Computed values

Compound & Symmetry & System & Theory & Mean transverse strain [%] \\
\hline
ZnZrF$_{6}$ & No. 148 & uniaxial strain ε = +0.8% along [0001] & PBEsol & -0.314 \\
SiC & No. 187 & uniaxial strain ε = -3% along [0001] & r²SCAN+rVV10 & 0.011 \\
In$_{3}$Ga$_{2}$P$_{2}$Sb$_{3}$ & No. 160 & uniaxial strain ε = +1% along [0001] & r2SCAN & -0.226 \\
Cs$_{2}$SeF$_{2}$Cl$_{4}$ & No. 139 & uniaxial strain ε = +1.5% along [110] & r2SCAN & -0.371 \\